Simulation summary

crystal, space group, functional, result
KSeO3F, "P-3m1, trigonal", DFT-HSE06, theoretical energy band gap 5.68 eV
HfZr2NiRu2Al3, "Amm2, orthorhombic", DFT-r2SCAN, colour parameter L* 79; CIE 1976 a* coordinate -1; yellowness (b*) 1; CIELAB chroma 1